[PBEsol on HSE06 geometries] coherent Si0.5Ge0.5/Si(001) heterostructure with Si0.5Ge0.5 strained to the substrate, Si vacancy (charge -1; spin moment 1 μB; 7.7 Å into the Si0.5Ge0.5 from the interface; nearest its centre are Ge at 2.0 Å, Si at 2.0 Å and Ge at 2.1 Å) in a stack (remark: atoms' shifts narrowly missed their lab check; one small model of the interface): change in initial-state Ge 2p binding energy caused by the defect at one atom 3.9 Å from its centre = -0.24 eV, change in initial-state Ge 2p binding energy caused by the defect at one atom 4.4 Å from its centre = -0.18 eV